Computed values

Compound  Symmetry  Case  Theory  Work function [eV]
Hf$_{2}$TiSe$_{2}$Te$_{4}$  C2/m  sheet, 2 layers thick  rVV10  5.1
HfTiCu  -  (110) film, ≈11-Å-thick layer  vdW-DF-cx  3.5